First-principles data

Calculations on Cd migration by the interstitial mechanism in Cd2OS (I-42d) (charge: 2, path: the easiest) with r2SCAN on a learned potential's paths yield a migration barrier of 0.26 eV. Calculations on a neutral Cl vacancy in NaCl (rock-salt, charge 0, unpaired electrons: 1) with CCSD(T) embedded in RPA+ (remark: In sodium's salts so few virtual orbitals probably leave it 0.1 to 0.3 eV too low; this method missed its lab check) yield a formation energy relative to ½ Cl$_{2}$(g) of 5.01 eV. With hybrid DFT (HSE06), we obtain for Ga$_{2}$Mn$_{2}$S$_{5}$(0001) (P$\bar{3}$m1) (terminated by S over Ga, from the bulk band edges) an E$_{vac}$ − E$_{CBM}$ of 3.62 eV. With r2SCAN+rVV10 with HSE06 band edges, we obtain for O on As's site in Al2SbAs (P-4m2) (remark: further charges may be stable) an E(+/-) - E$_{VBM}$ of 0.69 eV and an E$_{CBM}$ - E(+/-) of 0.64 eV. With DFT (r2SCAN), we obtain for TiUBaO$_{6}$(0 0 1) (P2$_{1}$/c) (terminated by O over O and U) a specific surface energy of 0.89 J/m2. Calculations on K on the Ba site in β-ZrBaF$_{6}$ with r2SCAN with HSE06 band edges (remark: further charges may be stable) yield a zero-phonon energy for electron capture at a centre of charge 0 of 6.19 eV, a Franck–Condon shift for electron capture at charge 0 of 3.08 eV, an average vibrational quantum for electron capture by a centre of charge 0 of 50 meV, a lower bound to the Huang-Rhys S factor for electron capture at a centre in charge state 0 of 61.0, a classical activation energy for non-radiative electron capture by a centre of charge 0 of 0.79 eV and a vertical emission energy for radiative electron capture by the 0 state of 3.11 eV. Calculations on AgTlO$_{2}$(10$\bar{1}$1) (R$\bar{3}$m) (terminated by a half layer of Ag over O) with DFT (r2SCAN) yield a shift of the outer Ag atoms toward the vacuum, relative to the slab midplane of -1.25 Å. Calculations on V$_\text{Pb}$ migration in molybdomenite (PbSeO$_{3}$) (ion charge: 2, path: the easiest) with r2SCAN on a learned potential's paths yield a migration barrier of 1.32 eV. Calculations on the La-Al pair (La$_\text{Hf}$–Al$_\text{Zr}$) in ordered Hf$_{0.5}$Zr$_{0.5}$O$_{2}$ (Pc) (an ordered alloy) with DFT (r2SCAN) (remark: the host may rearrange around Al_Zr–La_Hf(0)) yield a pairing energy for Al$_\text{Zr}^{0}$ + La$_\text{Hf}^{0}$ → (Al$_\text{Zr}$–La$_\text{Hf}$)$^{0}$ (positive if bound) of 1.04 eV. With r2SCAN+U, we obtain for MoSn$_{2}$O$_{6}$(1 0 1) (P4$_{2}$/mnm) (terminated by O over Sn, O, O and Mo, from the bulk band edges) an IP of 5.26 eV. Calculations on Ge migration by the interstitial mechanism in C (Fd-3m) (diamond-cubic, charge +2) with DFT (r2SCAN) yield a migration energy (E$_{m}$) for three-dimensional transport of 5.19 eV. Calculations on Cr$_{2}$Na$_{2}$O$_{7}$(1 0 1) (P$\bar{1}$) (terminated by O over NaO$_{2}$) with DFT (r2SCAN) yield a specific surface energy of 0.19 J/m2. With DFT (r2SCAN), we obtain for Zn$_{2}$LaBaGe$_{2}$(0001) (P$\bar{3}$m1) (terminated by ZnGe over La) a work function of 4.26 eV. Calculations on Be migration by the interstitial mechanism in InGaAs2 (ordered zinc-blende, charge +2) with hybrid DFT (HSE06) yield a migration barrier in the (0 0 1) plane of 0.96 eV. Calculations on a neutral Rh vacancy in Bi$_{2}$Rh (P2$_{1}$/c) (Rh-rich) with DFT (r2SCAN) yield an E$_{f}$ of 1.71 eV. Calculations on a Bi vacancy in InBiSe$_{3}$ (Cmc2$_{1}$) with r2SCAN+rVV10 with HSE06 band edges (remark: further charges may be stable) yield an E(+/3-) - E$_{VBM}$ of 0.67 eV and an E$_{CBM}$ - E(+/3-) of 0.81 eV.